## Mn2Co3Si (Cmmm)
DFT-PBEsol results
density of states within about 0.4 eV of the Fermi level: 0.584 states/eV per atom
spin polarisation near the Fermi level: 68.88 %
largest spin moment on one atom: 2.902 μB

## tetragonal ordered Hg0.6Zn0.4S (I-4m2, no. 119)
LAK results
theoretical smallest direct gap: 0.779 eV

## Cu3Au-type Cu3Pt, uniaxially strained by +1.5% along [110]
LDA (VWN) results
remark: doubtful
mean Fermi velocity: 5.119 10⁵ m/s

## cubic MoRhTi2 (Pm-3m, no. 221)
vdW-DF-cx results
density of states within about 0.4 eV of the Fermi level: 0.768 states/eV per atom